Calculated properties

Crystal; Space group; System; Theory; Enthalpy of formation [eV/atom]
HgCuTe2; I-42d, #122; -; DFT (r2SCAN); -0.12
GaFeMn; Pnma, #62; -; DFT (r2SCAN); -0.16
SnBeAg2Se4; I-4, #82; -; DFT (r2SCAN); -0.45
YPrO3; Pnma, #62; -; r²SCAN+U; -3.78
NdMnSi; P4/nmm; -; DFT (r2SCAN); -0.61
CaLa2Bi2; Pnma; no spin; DFT (r2SCAN); -0.97
CoMnN2; R3m; -; DFT (r2SCAN); -0.19
Ba2O5S; I4/mcm, #140; -; DFT (r2SCAN); -2.34